{"compound": "silicon (Si)", "system": "Au_Si-Sb_Si, charge 0, spin 1, about C3v symmetry, nucleus: Sb with 3 Si at 2.52 to 2.53 Å and 1 Au at 2.62 Å, part of the defect, 2.62 Å from the atom with the most spin", "method": "HSE06", "remark": "the ground state is unsure", "f-orbital spin population in the atom's PAW sphere [electrons]": 0.001}